Calculated properties

Q: What does DFT-r2SCAN give for orthorhombic Sr2Pt2Ga (Immm)?
A: The partial DOS of Sr 4d states at E_F per eV and Sr atom is 0.28, the partial DOS of Pt 5d states at E_F per eV and Pt atom is 0.19, the partial DOS of Ga 4s states at E_F per eV and Ga atom is 0.050 and the partial DOS of Ga 4p states at E_F per eV and Ga atom is 0.65.

Q: What does DFT-r2SCAN give for orthorhombic SrPd5Sn3 (Cmcm)?
A: The Bader partial charge averaged over Sr sites is 1.46 e, the Bader partial charge averaged over Pd sites is -0.55 e and the Bader partial charge averaged over Sn sites is 0.42 e.

Task: estimate the DFT-r2SCAN result for rhombohedral Pd3In2Se2 (R-3m).
Answer: wavelength of the reflectance dip 420 nm and minimum reflectance of the dip 36 %

Q: What does DFT-r2SCAN give for tetragonal ScMnCu4Ga2 (P4/mmm)?
A: The 400–700 nm absorption cross section per volume of a sphere in water in the small-particle limit is 17 μm²/μm³ and the 700–1350 nm absorption cross section per volume of a sphere in water in the small-particle limit is 5.3 μm²/μm³.